| compound | space group | case | experimental value | theory | result |
|---|---|---|---|---|---|
| Mg2SiGeAs4 | I-4 | - | - | r²SCAN+rVV10 | theoretical Eg^dir 1.548 eV |
| chalcopyrite zinc tin diphosphide | I-42d | - | band gap 1.66 eV (298 K, direct) | DD-r²SCANH+SOC | theoretical Eg^dir 1.695 eV |
| Pb7STe6 | R-3m | - | - | r2SCAN meta-GGA | theoretical Eg^dir 0.942 eV |
| AuInSe2 | R-3m | - | - | HSE06 hybrid DFT | theoretical Eg^dir 1.084 eV |
| Ga2S2Te | Cc | - | - | HSE06 hybrid DFT | theoretical Eg^dir 2.677 eV |
| KGaGe | P63/mmc | - | - | r2SCAN meta-GGA | theoretical Eg^dir 0.593 eV |
| GaAl3BP5 | R3m | - | - | r²SCAN+rVV10 | theoretical Eg^dir 1.177 eV |
| Sr2ZnNBi | P21/m | - | - | r²SCAN+D3(BJ) | theoretical Eg^dir 0.553 eV |
| Ag2Na3H5 | C2/m | - | - | DD-RSH-CAM | theoretical Eg^dir 3.763 eV |
| Ca4MgTe5 | R-3m | - | - | HSE06 hybrid DFT | theoretical Eg^dir 3.198 eV; direction-averaged hole mass mh (harmonic mean) 0.375 m0 |
| FrKI2 | R-3m | biaxially strained by -3% in the (0001) plane | - | BEEF-vdW | theoretical Eg^dir 3.596 eV |
| LaAuOSe | P4/nmm | - | - | HSE06 hybrid DFT | theoretical Eg^dir 1.320 eV; direction-averaged hole mass mh (harmonic mean) 0.475 m0 |